Calculated properties

A metal with a share of the trapped electrons at interstitial H (charge -1; with two electrons trapped on metals) in amorphous oxide of Ga and Zn in the atomic ratio 5:1 was studied in r²SCAN ΔSCF (remark: not checked against measurements; a learned potential made the glass; without the cell's charged background, about 0.2 eV higher per unit of positive charge; some sites may ionize in a larger cell; some sites aren't minima in HSE06; most sites include a lasting rearrangement of the glass), where its Ga 2p binding energy minus its mean value in the defect-free film (averaged over 57 Ga sites) equals -0.51 eV, its Ga 2p BE shift vs. the defect-free film's Ga mean (lowest of 57 Ga sites) equals -1.24 eV, its Ga 2p binding energy minus its mean over Ga atoms in the defect-free film, highest of 57 sites where the atom in question is Ga equals 0.06 eV, its average Ga 2p chemical shift for gallium bonded to 3 O (49 sites, relative to the mean gallium binding energy in the defect-free film) equals -0.51 eV and its average Ga 2p chemical shift for gallium bonded to 4 O (8 sites, relative to the mean gallium binding energy in the defect-free film) equals -0.54 eV.
Within HSE06 ΔSCF on r²SCAN geometries, a Ga atom (with a share of the trapped electrons; neighbours O at 1.87, 1.95 and 1.97 Å; nearest metal Ga at 2.42 Å; 1.6 Å from the defect) at an O vacancy (charge 0; the missing O was bonded to 3 Ga; nearest metals Ga at 1.4 Å, Ga at 1.6 Å, Ga at 2.3 Å, In at 3.2 Å and In at 3.7 Å) in amorphous oxide of In and Ga in the atomic ratio 1:2 (remark: not checked against measurements; a learned potential made the glass; includes a lasting rearrangement of the glass) is found to have a Ga 2p binding energy relative to the average for gallium in the defect-free film of -0.22 eV.
Within r²SCAN ΔSCF, a Ga atom (neighbours O at 1.85, 1.87, 2.00 and 2.30 Å; H at 1.58 Å; nearest metal Ga at 3.00 Å; 1.58 Å from the defect) at an O vacancy holding two H (charge 0; as two H on metals; the missing O was bonded to 3 Ga; nearest metals Ga at 1.8 Å, Ga at 1.9 Å, Ga at 2.0 Å, Ga at 2.8 Å and Ga at 3.2 Å) in Ga<sub>2</sub>O<sub>3</sub> in the amorphous state (remark: not checked against measurements; a learned potential made the glass) is found to have a Ga 2p binding energy relative to the average for gallium in the defect-free film of -0.16 eV.
A Ga atom (with a share of the trapped electrons; neighbours O at 1.90, 1.95 and 1.95 Å; nearest metal Ga at 2.50 Å; 1.09 Å from the defect) at an O vacancy with one H 3.0 Å away (charge -1; as H on metal; the missing O was bonded to 2 Ga and 2 Zn; the metals nearest to the vacant site are Ga at 1.1 Å, Ga at 1.7 Å, Zn at 2.5 Å, Ga at 3.2 Å and Zn at 3.4 Å) in amorphous oxide of Ga and Zn in the atomic ratio 2:1 was studied in r²SCAN ΔSCF (remark: not checked against measurements; a learned potential made the glass; metals trap two of the electrons; includes a lasting rearrangement of the glass; without the cell's charged background, about 0.2 eV higher per unit of positive charge), where its Ga 2p binding energy relative to the average for gallium in the defect-free film equals -0.38 eV.
Within HSE06 ΔSCF on r²SCAN geometries, a Ga atom (with a share of the trapped electrons; neighbours O at 1.87, 1.89 and 1.90 Å; nearest metal Ga at 2.60 Å; 1.55 Å from the defect) at an O vacancy with one H 2.1 Å away (charge -1; as H on metal; the missing O was bonded to 1 In and 2 Ga; the metals nearest to the vacant site are Ga at 1.6 Å, Ga at 1.6 Å, In at 2.3 Å, Ga at 3.5 Å and Ga at 3.8 Å) in amorphous In-Ga-Zn oxide (In:Ga:Zn = 2:3:1) (remark: not checked against measurements; a learned potential made the glass; metals trap two of the electrons, and in HSE06 such forms are almost never as stable as charge +1; without the cell's charged background, about 0.2 eV higher per unit of positive charge) is found to have a Ga 2p binding energy relative to the average for gallium in the defect-free film of -0.45 eV.
A Ga atom (neighbours O at 1.79, 1.81 and 1.86 Å; H at 1.71 Å; nearest metal Zn at 3.05 Å; 1.71 Å from the defect) at an O vacancy holding one H (charge +1; as H on metal; the missing O was bonded to 1 In, 1 Ga and 1 Zn; nearest metals Ga at 1.9 Å, In at 2.1 Å, Zn at 2.2 Å, Ga at 3.5 Å and Zn at 3.6 Å) in amorphous indium gallium zinc oxide with an atomic ratio of In:Ga:Zn = 1:4:1 was studied in LAK ΔSCF on r²SCAN geometries (remark: not checked against measurements; a learned potential made the glass; without the cell's charged background, about 0.2 eV higher per unit of positive charge), where its Ga 2p binding energy relative to the average for gallium in the defect-free film equals 0.05 eV.
A Ga atom (neighbours O at 1.87, 1.88 and 1.89 Å; H at 1.55 Å; nearest metal Zn at 2.80 Å; 1.55 Å from the defect) at an O vacancy holding one H (charge +1; as H on metal; the missing O was bonded to 1 In and 2 Ga; nearest metals Ga at 1.6 Å, Ga at 2.8 Å, In at 2.8 Å, In at 2.9 Å and Zn at 3.2 Å) in amorphous indium gallium zinc oxide with an atomic ratio of In:Ga:Zn = 1:2:1 was studied in LAK ΔSCF on r²SCAN geometries (remark: not checked against measurements; a learned potential made the glass; without the cell's charged background, about 0.2 eV higher per unit of positive charge), where its Ga 2p binding energy relative to the average for gallium in the defect-free film equals -0.06 eV.